Q: What does PBEsol give for atomic Cl_ads on the (0001) face of ruthenium (Ru) [P6_3/mmc] (unreconstructed stepped (01-19) slab, B-type steps (close-packed, triangular microfacet) alternating with A-type, terraces 10.5 Å wide on average, Cl adatom on an hcp site at the centre of the terrace, 3-fold coordinated by terrace Ru, 8.1 Å of step per adatom)?
A: The height relative to the unrelaxed terrace is 1.82 Å and the nearest Cl–Ru separation is 2.42 Å.

Task: estimate the r2SCAN result for an O atom (bonded to 3 Ga; to 2 Ga without the defect; 2.41 Å from the defect) at interstitial H (charge -1; as H on metal; nearest metals Ga at 1.6 Å, Ga at 2.0 Å, Ga at 2.7 Å, Ga at 2.8 Å and Ga at 3.2 Å) in amorphous Ga2O3 (remark: such values missed their lab check; a learned potential made the glass; usually not the lowest form at this charge).
Answer: ¹⁷O C_Q -3.99 MHz and quadrupolar asymmetry parameter ηQ 0.76

Task: estimate the PBE0-D3(BJ)/SMD//B3LYP-D4 result for the aqueous Si(NH2)3-NHSi(CH3)3 + F⁻ reaction (Si–N cleavage, SiCN cluster model) (1 M etchant, 3 more waters treated explicitly, associative channel) (remark: this method missed its lab check).
Answer: Gibbs free energy of the reactant complex relative to the separated reactants at 25 °C 22.9 kJ/mol, Gibbs energy of activation Δ‡G for TS1 measured from the isolated reactants (formation of the Si-F bond, 25 °C) 73.9 kJ/mol, Gibbs free energy of the first intermediate (adduct) relative to the separated reactants at 25 °C 52.2 kJ/mol, G(TS2) − G(separated reactants) for H transfer at 25 °C 73.1 kJ/mol, second-intermediate free energy referenced to the free reactants (adduct, 25 °C) 68.1 kJ/mol and G(TS3, Si-N breaking) − ΣG(isolated reactants) at 25 °C 79.9 kJ/mol

Task: estimate the r²SCAN+rVV10 result for Fe_3 cluster supported on a MoS2 monolayer (unreacted with the surface) (remark: this method missed its lab check; rests on an intact structure that is metastable against reacting with the surface).
Answer: energy of the heaped or upright form less the flat-lying form 0.30 eV

Q: What does optB88-vdW//rev-vdW-DF2 give for (CH3)3CN/Mo(111) (A = 1.55 nm²) (remark: not checked against measurements; a forced packing, past saturation)?
A: The integral formation energy per adsorbate at 5.8 nm⁻² coverage, vs. CH4(g), NH3(g) and H2(g) is 3.29 eV.

Q: What does transition-state theory with Eckart tunneling on PBE0-D3(BJ)//ωB97X-D3(BJ) give for Al(C2H5)3 + Si2H6 → AlH(C2H5)2 + CH3CH2SiH2SiH3 (gas-phase ligand exchange) (remark: not checked against measurements)?
A: The log₁₀ of the second-order rate constant (cm³ molecule⁻¹ s⁻¹) in the infinite-pressure limit at 100 °C is -25.2, the log₁₀ of the second-order rate constant (cm³ molecule⁻¹ s⁻¹) in the infinite-pressure limit at 200 °C is -23.1, the log₁₀ of the second-order rate constant (cm³ molecule⁻¹ s⁻¹) in the infinite-pressure limit at 300 °C is -21.7 and the log₁₀ of the second-order rate constant (cm³ molecule⁻¹ s⁻¹) in the infinite-pressure limit at 400 °C is -20.7.

Q: What does PBEsol (partly with r²SCAN force constants) + T-matrix and Boltzmann transport give for Sn substituting for Al (Sn(Al)) in alpha-alumina [R-3c] (defects of charge -1 at 1×10²⁰ cm⁻³, no scattering by free electrons or holes, mean over crystal directions) (remark: the same calculation in r2SCAN missed its lab check on dopants that give free carriers; the defect's scattering is probably a little low; may not be converged in the phonon mesh)?
A: The lattice thermal conductivity at room temperature with a boundary scattering length of 20 nm is 9.98 W/(m·K), the lattice thermal conductivity at room temperature with a boundary scattering length of 100 nm is 14.8 W/(m·K) and the lattice thermal conductivity at room temperature with a boundary scattering length of 1000 nm is 20.6 W/(m·K).

Q: What does rev-vdW-DF2//r²SCAN+rVV10 give for the reaction SiH4(g) → SiH3* + H* (dissociative adsorption) at the two atoms of one dimer (bare Ge and bare Ge) on H-terminated Si(001)-(2×1) except at the reaction site (surface supercell of 2.36 nm²) (remark: not checked against measurements)?
A: The energy of adsorption before reaction, with negative values for bound states is -0.28 eV and the reaction energy ΔE, separated reactants → product is -1.51 eV.

Task: estimate the LDA result for a (001) superlattice of rock-salt MgO and BeO (2 and 2 cation planes in turn, stress-free, space group P4/nmm, pseudocubic axes a ≤ b) (remark: the same calculation in PBEsol on the r2SCAN+rVV10 structure missed its lab check; the rock-salt cell is probably only metastable; the structure is a saddle, not a minimum).
Answer: a-axis high-frequency permittivity ε∞ 3.49, ε^∞_bb 3.49 and high-frequency dielectric constant along c 3.31

Q: What does optB88-vdW//PBE0-D3(BJ) give for the gas-phase reaction Al(CH3CH(CH3)O)(CH3)2 → Al(CH3)3 + CH3CHO (remark: the same calculation in ωB97M-V missed its lab check on main-group barriers; the saddle lies below the separated products)?
A: The Eyring activation enthalpy at 298 K (single step) is 141.7 kJ/mol.

Q: What does HSE06-D3(BJ)//r²SCAN+rVV10 give for the reaction O-H* + ZrCl4 → O-ZrCl3* + HCl (first ligand exchange) on Si(100)-2×1 slab with one OH on every dimer atom on one side of the row and one H on every dimer atom on the other (simulation cell of area 1.18 nm²) (remark: its k-points omit Γ, so the gap may be too wide)?
A: The post-reaction slab LUMO (vs. vacuum, any volatile product removed) is -4.28 eV.

Q: What does ωB97M-V//ωB97X-D3(BJ) give for gaseous Zr(NHMe)(OMe)3 (name: trimethoxo(methylamido)zirconium) (remark: not checked against measurements; the ion is at best metastable)?
A: The EA_adiab is -0.48 eV and the anion VDE is 0.56 eV.

Task: estimate the LAK on r²SCAN geometries result for a Zn atom (neighbours O at 1.92, 1.97, 2.00 and 2.18 Å; H at 1.72 Å; nearest metal Zn at 2.95 Å; 1.72 Å from the defect) at interstitial H (charge 0; as H on metal; nearest metals Zn at 1.7 Å, Zn at 1.8 Å, In at 2.4 Å, Zn at 3.2 Å and In at 3.3 Å) in amorphous indium zinc oxide with an atomic In:Zn ratio of 1:1 (remark: a learned potential made the glass; the structure isn't a minimum in HSE06; the isotropic part lacks core polarization; this form is never the stable one in HSE06).
Answer: isotropic ⁶⁷Zn hyperfine coupling constant -37.4 MHz, ⁶⁷Zn hyperfine principal value (smallest in magnitude) -26.1 MHz, ⁶⁷Zn hyperfine coupling Ayy (intermediate-magnitude principal value) -30.8 MHz and largest-magnitude ⁶⁷Zn A-tensor principal component -55.3 MHz

Q: What does PBEsol ΔSCF on HSE06 geometries give for an N atom (bonded to 3 Ga at 1.93 to 1.97 Å and 1 Al at 1.98 Å; 3.5 Å from the defect's centre; 0.8 Å into the GaN from the interface at the N face (000-1) of GaN) at interstitial H (charge +1; 2.3 Å into the GaN from the interface at the N face (000-1) of GaN) in a stack of Al2O3-on-GaN heterostructure with (0001) substrate orientation (remark: atoms' shifts narrowly missed their lab check; one small model of the interface; the glass has partly ordered)?
A: The N 1s core-level shift (CLS) from the mean binding energy inside the GaN in the absence of the defect is 0.38 eV, the N 1s core-level shift in the initial-state approximation, relative to the average for atoms inside the GaN in the absence of the defect is 0.25 eV and the N 1s final-state shift vs. the average peak position in the interior of the pristine GaN is 0.13 eV.

Task: estimate the optB88-vdW//r²SCAN+rVV10 result for the reaction O-H* + hexyne → O-(hexyne·H)* (hexyne = 3-hexyne) on a-MoO3 with 4.1 OH/nm² (Mo native oxide model) (supercell area of 1.46 nm²) (remark: not checked against measurements; a structure isn't fully relaxed; one patch of a glass that a learned potential made).
Answer: E(adsorbed products) − E(separated reactants), with the surface annealed -1.90 eV

Q: What does ωB97M-V//ωB97X-D3(BJ) give for the gas-phase dissociation Ga(NCO)3⁺ → Ga(NCO)2⁺ + NCO (remark: not checked against measurements)?
A: The E_diss at 0 K is 1.37 eV.

Task: estimate the r2SCAN result for an N vacancy with added F near the interface of SiO2 on the polar faces of GaN (1.3 Å into the GaN from interface 1, the Ga face, (0001), of GaN against SiO2) (remark: one site in one model; its depth differs with its charge; the same calculation in HSE06 missed its lab check).
Answer: (+2/0) charge transition level above the VBM of GaN 1.54 eV

Task: estimate the optB88-vdW//rev-vdW-DF2 result for atomic Br adsorbed on Al-terminated Al3Ti(110) (remark: the same calculation in rev-vdW-DF2 missed its lab check on binding energies).
Answer: harmonic ΔG_ads at 200 °C, 10 Pa -2.26 eV, harmonic ΔG_ads at 300 °C, 10 Pa -2.06 eV and harmonic ΔG_ads at 400 °C, 10 Pa -1.86 eV

Task: estimate the RPBE on rescaled r²SCAN geometries result for a free-standing 0.59 nm thick (001) film of NbAs [I41md] (4 atomic layers, unlike faces with the top one Nb-terminated, with 8.3 H atoms/nm² adsorbed in an ordered layer on the top face, 300 K, current along the more conductive in-plane <100> axis) (remark: not checked against measurements; functionals differ widely on its moments).
Answer: G_ball/W 3.49 G₀/nm, ballistic Landauer conductance per cross-sectional area G/A 0.455 ×10¹⁵ S/m², bulk-normalized ballistic conductance per area 8.51, bulk-normalized conductivity (CRTA, same τ as bulk) 5.52, majority-spin fraction of the ballistic conductance 52 % and ballistic conductance relative to the clean film along the same crystal direction 1.26

Task: estimate the ωB97X-D3(BJ) result for the transition state (TS) of HfCl4(g) + cyclo[CH2SiH2CH2SiH2](g) → Hf(CH2SiH2CH2SiH2Cl)Cl3(g) (singlet path; second reactant: a molecular model of a carbosilane ring of two Si; surface modeled: a low-k organosilicate) (remark: another of the model's groups binds in the highest saddle, which may lie too low).
Answer: d(Si–Cl) of the forming bond 2.31 Å and Mayer bond index for the forming Si-Cl bond 0.70

Task: estimate the B2GP-PLYP-D3(BJ)//ωB97X-D3(BJ) result for the gas-phase ion-pair formation e⁻ + SiMe2(OH)2 → SiMe(OH)2⁺ + CH3⁻ + e⁻ (remark: not checked against measurements).
Answer: thermodynamic threshold energy at 0 K 10.29 eV

Q: What does transition-state theory on rev-vdW-DF2//r²SCAN+rVV10 (no better than guessing on published processes) give for the initial uptake of HfI4 after the inhibitor acetic acid (100 Pa; a full layer wherever it stays) on clean W(110) compared with amorphous SiO2 with an OH density of 4.1 nm⁻² (precursor partial pressure 10 Pa) (remark: this method missed its lab check on sticking probabilities; first steps on ideal surfaces, not a film's selectivity; one patch of a glass that a learned potential made; the reference surface relaxed to a lower form; the slab has a lower form; this approach missed its lab check on selectivity; uptake on SiO2 may be too high; uptake on W(110) may be too low)?
A: The log10 of the uptake rate ratio of W(110) to SiO2 at 150 °C is -52.5.

Task: estimate the r2SCAN result for a Ga dangling bond backed by two As atoms and one O atom near the Al2O3 interface with the cation-terminated (001) face of In0.5Ga0.5As (0.5 Å into the In0.5Ga0.5As from interface 1, the upper cation-terminated (001) face of In0.5Ga0.5As against Al2O3, total charge 0, reaction: Ga-H → bare Ga + H in a nearby bond) (remark: one path at one site in one model; the bonds that change differ from those named; not checked against measurements).
Answer: forward activation energy 1.67 eV

Task: estimate the HSE06 + Boltzmann transport with a constant mean free path result for PbTaS2 [P63/mmc] (r2SCAN structure) (remark: the same calculation in r2SCAN missed its lab check; may not be converged; so anisotropic that a polycrystal's value can lie far from the mean).
Answer: weak-field ordinary Hall coefficient at 295 K with the magnetic field along the a axis 10.6 ×10⁻¹⁰ m³/C, ordinary Hall coefficient R0 in the low-field limit (T = 295 K, H ∥ c, negative for electrons) 6.21 ×10⁻¹⁰ m³/C and ordinary Hall effect (OHE) coefficient averaged over orientations at 295 K (weak field, negative for electrons) 9.14 ×10⁻¹⁰ m³/C

Q: What does PBE0-D3(BJ)//ωB97X-D3(BJ) give for the gas-phase dissociation SiHMe(OEt)2 → SiHMe(OEt) + OEt (remark: not checked against measurements; a structure keeps a stray imaginary mode)?
A: The bond dissociation energy (BDE) at 0 K is 4.77 eV.

Q: What does LAK ΔSCF on r²SCAN geometries give for the metal atom (of those within 4 Å) whose 1s level changes most at interstitial H (charge +1) in amorphous InGaZnO_x (In/Ga/Zn molar ratio 3/1/2) (remark: not checked against measurements; a learned potential made the glass; without the cell's charged background, about 0.2 eV higher per unit of positive charge; some sites aren't minima in HSE06; some sites include a lasting rearrangement of the glass)?
A: The Ga 2p core-level shift (CLS) averaged over 6 Ga sites and referenced to the mean Ga binding energy in the defect-free film is 0.02 eV, the Ga 2p XPS binding-energy shift from the element's average in the defect-free film (lowest of 6 sites occupied by Ga) is -0.50 eV, the Ga 2p binding energy minus its mean over Ga atoms in the defect-free film, highest of 6 sites where the atom in question is Ga is 0.61 eV, the In 3d core-level shift (CLS) averaged over 10 In sites and referenced to the mean In binding energy in the defect-free film is 0.10 eV, the In 3d XPS binding-energy shift from the element's average in the defect-free film (lowest of 10 sites occupied by In) is -0.36 eV and the In 3d binding energy minus its mean over In atoms in the defect-free film, highest of 10 sites where the atom in question is In is 0.40 eV.

Q: What does r²SCAN+rVV10 give for the reaction Cu(HCOO)* + H* (on O) → Cu vacancy holding 1 H + Cu(HCOO)(g) at a top Cu atom (originally bonded to 1 O) on clean (111) surface of Cu2O (cell area 1.24 nm²) (remark: not checked against measurements; its electronic state is in doubt)?
A: The energy cost of releasing the etch product from the surface into the gas phase is 3.94 eV.

Task: estimate the B3LYP-D4/C-PCM result for the aqueous cleavage of the Si-O bond of Si(OH)3-OSiH3 (a cluster model of SiO2) by water (3 further explicit waters, in pure water, associative path) (remark: this method missed its lab check).
Answer: rise in G at 25 °C evaluated between the same two points as the ωB97M-V barrier 89.9 kJ/mol

Task: estimate the HSE06 result for Si substituting for O (Si(O)) in tetragonal barium titanate (Wyckoff 1b site, 2-fold coordinated by Ti, mean neighbour distance 2.05 Å) (remark: the perfect host is probably unstable at 0 K; the host's gap is unsure).
Answer: (+2/+4) charge transition level above the VBM 3.01 eV and (+2/+4) charge transition level below the CBM 0.35 eV

Task: estimate the transition-state theory on ωB97M-V//r²SCAN+rVV10 result for the reaction OH* + ethanedithiol → C2H5S2* + H2O (ethanedithiol = 1,2-ethanedithiol) on methylated amorphous SiO2 (a model of SiOCH), with 2.8 Si-CH3 and 1.4 OH per nm² (1.45 nm² cell, gas at 10 Pa) (remark: r2SCAN+rVV10 missed its lab check on sticking probabilities; a lower path may exist; one patch of a glass that a learned potential made; the slab may have a lower form; with estimated vibrations).
Answer: log10(r_net / s⁻¹) per site at 150 °C, competing reactions neglected -13.6, log10(r_net / s⁻¹) per site at 250 °C, competing reactions neglected -11.1, log10(r_net / s⁻¹) per site at 350 °C, competing reactions neglected -9.4 and log10(r_net / s⁻¹) per site at 450 °C, competing reactions neglected -8.1

Q: What does scalar-relativistic CCSD(T) give for the Mn–Au pair (neutral atoms, isolated) (lowest state found, referenced to the free atoms) (remark: not checked against measurements)?
A: The interaction energy ΔE_int at 0.3 Å is 10837.2 eV, the interaction energy ΔE_int at 0.35 Å is 7188.4 eV, the interaction energy ΔE_int at 0.9 Å is 257.9 eV, the interaction energy ΔE_int at 1 Å is 159.8 eV, the interaction energy ΔE_int at 1.1 Å is 101.4 eV and the interaction energy ΔE_int at 1.2 Å is 65.82 eV.

Q: What does PBE0-D3(BJ)//ωB97X-D3(BJ) give for the gas-phase dissociative ionization e⁻ + Bi(vinyl)2 → Bi(vinyl) + C2H3⁺ + 2 e⁻ (remark: not checked against measurements)?
A: The thermodynamic threshold energy at 0 K is 10.89 eV.